At the DFT (PBEsol) level, the band of the symmetric C-H stretch of CH3 bonded to Si (one mode per cell) at the reacting site after the step SiH3CH3(g) → SiH3* + CH3* (at the two atoms of one dimer (bare Si and bare Si)) on otherwise H-covered Si(001)-2×1 (2.4 nm² cell) (remark: not checked against measurements; the product may have lower forms) shows an infrared intensity I⊥ (per cell, field perpendicular to the surface plane) of 1.1 km/mol.

At the DFT (PBEsol) level, the band of the antisymmetric deformation of CH3 bonded to Si (4 modes per cell) at the reacting site after the step O-H* + SiMe3(NC4H8) → O-SiMe2(NC4H8)* + CH4 on α-cristobalite SiO₂(101) surface with 4.9 single silanol groups per nm² (1.6 nm² surface cell) (remark: not checked against measurements; the product may have lower forms) shows an infrared intensity I⊥ (per cell, field perpendicular to the surface plane) of 12 km/mol.